DFT results

DFT-PBEsol gives HfTiN2 (P4/mmm) a lowest optical phonon at the zone centre (negative if imaginary) of 207.5 cm⁻¹. SevenNet-l3i5 (machine-learned potential) predicts that Ga4PAs2Sb (R3m) has a lowest optical phonon at the zone centre (negative if imaginary) of 43.64 cm⁻¹. PET-OMat-S (machine-learned potential) gives Cd4SSe2Te (P3m1) a lowest optical phonon at the zone centre (negative if imaginary) of 28.84 cm⁻¹. PET-OMat-S (machine-learned potential) predicts that HfTiB2 (Pmc21) has a lowest optical phonon at the zone centre (negative if imaginary) of 136.6 cm⁻¹. DFT-PBE predicts that BiGa2N3 (P3m1) has a lowest optical phonon at the zone centre (negative if imaginary) of 30.86 cm⁻¹. DFT-PBEsol predicts that wurtzite aluminium arsenide (P63mc) (+3% biaxial strain in the (0001) plane, other dimensions held) has a lowest optical phonon at the zone centre (negative if imaginary) of 70.70 cm⁻¹. DFT-PBE predicts that zinc-blende GaAs (F-43m) (+3% uniaxial strain along [110]) has a lowest optical phonon at the zone centre (negative if imaginary) of 245.2 cm⁻¹. revTPSS gives tungstia (Pm-3m) (+2% biaxial strain in the (110) plane) a lowest optical phonon at the zone centre (negative if imaginary) of -369.2 cm⁻¹. PET-OMAD-S (machine-learned potential) gives In2Ga2SeTe3 (Fmm2) a lowest optical phonon at the zone centre (negative if imaginary) of -29.93 cm⁻¹. SevenNet-l3i5 (machine-learned potential) gives Ca2HfRuO6 (C2/m) a lowest optical phonon at the zone centre (negative if imaginary) of 100.5 cm⁻¹. rVV10 gives an ultrathin sheet of germanium(II) sulfide (+2% biaxial strain in its plane) a lowest optical phonon at the zone centre (negative if imaginary) of 85.69 cm⁻¹. DFT-r2SCAN gives carbon dioxide (P6222) a lowest optical phonon at the zone centre (negative if imaginary) of -260.7 cm⁻¹ and a mean electronic relative permittivity of 3.158.